Computed values

BEEF-vdW run on CdSnS2 (space group P4/mmm), neutral H interstitial, 32-atom cell, from the pure elements (remark: doubtful: it includes the strain energy of another functional's geometry) finished: defect formation enthalpy ΔH_f = 1.78 eV
DFT (PBEsol) run on YWN₃(010) surface (space group No. 12), 5.3 Å film finished: ionization energy = 4.85 eV
DFT (r2SCAN) run on Mg₃IrCu₂(101̄0) surface (space group No. 164), 3.8 Å film finished: calculated E_g = 0.00 eV
hybrid DFT (HSE06) run on Ba₄AgZn₃ (space group No. 25), neutral Ba-site vacancy (V_{Ba}) (next to 7 Zn), 32-atom cell finished: electronic density of states near the Fermi level (within about 0.4 eV) = 0.797 states/eV per atom
DFT (r2SCAN) run on LaTl2P2S7 (space group C2/m), neutral Cu interstitial, 24-atom cell finished: largest host-atom relaxation distance = 0.606 angstrom
DFT (r2SCAN) run on ferroelectric LiNbO3 (space group R3c), Te substituting for Li, 1 in 8 (remark: doubtful: the moment doesn't fit the electron count, so bands are partly filled on this k-mesh) finished: net magnetic moment of the simulation cell (spin only) = 2.336 Bohr magnetons, max. atomic spin moment m_s = 0.342 Bohr magnetons
DFT (r2SCAN) run on TiPd3 (space group I4/mmm), neutral Ti vacancy, 32-atom cell finished: electronic density of states near the Fermi level (within about 0.4 eV) = 0.689 states/eV per atom
DFT (r2SCAN) run on CsHSe(112̄0) surface (space group No. 160), 16.8 Å film finished: ionization energy = 4.55 eV
MACE-MPA-0 (machine-learned potential) run on Zr₂Pd₃NiAl₂ (space group No. 156) finished: volume = 16.8 Å^3/atom
DFT-LDA run on IrPt₄Pd₃(100) surface (space group No. 139), 3.9 Å film (remark: doubtful: it includes the strain energy of another functional's geometry) finished: γ_surf = 2.64 J/m^2
MS2 run on SrCaMg₄Al₄N₈ (space group No. 1) finished: strong optical absorption onset E_onset at 10 μm⁻¹ = 3.736 eV, reflectance R at λ = 589 nm = 16.22 %, refractive index n (λ = 589 nm) = 2.349, k (589 nm) = 0.000, refractive index n (λ = 193 nm) = 2.179, k (193 nm) = 1.180
r2SCAN+SOC run on NbW2S5Te, neutral W vacancy (next to 4 S and 2 Te) in a sheet, 27-atom cell, from the pure elements (remark: doubtful: it includes the strain energy of another functional's geometry) finished: defect formation enthalpy ΔH_f = 4.44 eV
DFT (r2SCAN) run on Sc₂Cu₃Ga (space group No. 166), Cd replacing Ga (Cd_{Ga}), 1 in 4 finished: substitution energy = 1.29 eV
RS-DDH run on KIBr2 (space group R-3m), neutral Br vacancy, 28-atom cell finished: calculated energy gap between occupied and unoccupied states = 3.159 eV, net magnetic moment of the simulation cell (spin only) = 1 Bohr magnetons, max. atomic spin moment m_s = 0.431 Bohr magnetons
DFT (PBEsol) run on Fe₃Co₂Pd₄Ni₃ (space group No. 25), neutral Pd-site vacancy (V_{Pd}) (site 2 of 4), 48-atom cell, from the pure elements finished: defect formation enthalpy ΔH_f = 2.18 eV
hybrid DFT (HSE06) run on Ir2Ni5Ga (space group Fmmm), (110) surface, 6.3 Å film finished: calculated E_g = 0.00 eV